Simulation summary

wurtzite AlN [P63mc], S on N's site next to Zr on Al's site, charge 0, spin 1, about C3v symmetry, nucleus: N with 3 Al at 1.83 to 1.87 Å and 1 Zr at 2.12 Å, 2.12 Å from the atom with the most spin, mean of 3 alike by r2SCAN on HSE06 geometries (remark: in a test radical the isotropic part was over 25% off the all-electron value) => ¹⁴N Fermi contact hyperfine constant 0.15 MHz, axial part b of the ¹⁴N hyperfine interaction (A∥ = a_iso + 2b) 1.19 MHz